Compound & Symmetry & System & lab value & Method & Remark & Result \\
\hline
MgCdZn4O6 & P3m1 & Ga substituting for Zn (site 4 of 4), 1 in 12 & - & PET-MAD-S 1.6 (machine-learned potential) & - & substitution energy -0.69 eV \\
HfSnS$_2$Se$_2$ & P2/m & sheet, 3-layer slab & - & LDA & doubtful & density of states within about 0.2 eV of the Fermi level 0.188 states/eV per atom \\
TiSnSe4 & P-3m1 & Al substituting for Ti, under +1% of biaxial strain in the (0001) plane, 1 in 4 & - & LDA & doubtful: it includes the strain energy of another functional's geometry & substitution energy 1.48 eV \\
spinel Y$_2$ZnS$_4$ & - & - & - & HSE03 & - & theoretical widest gap near the Fermi level 1.442 eV; theoretical gap between filled and empty levels 1.442 eV \\
Li$_2$AgPb & F$\bar{4}$3m & (110) slab, 9.4 Å thick film & - & LDA & - & work function 4.23 eV \\
Al6C3N2 & R-3m & Si substituting for N, 1 in 6 & - & PBEsol & doubtful: it includes the strain energy of another functional's geometry & substitution energy 5.26 eV \\
chalcopyrite AgGaSe$_2$ & - & - & band gap 1.83 eV & vdW-DF-C09 & - & theoretical smallest direct gap 0.293 eV \\
Ti2WMoAl12 & I4/mmm & neutral Al vacancy (next to 8 Al and 4 Ti), 32-atom cell & - & PBEsol & - & mean outward shift of the defect site's first shell of neighbours -0.017 Å; largest shift of a host atom 0.042 Å \\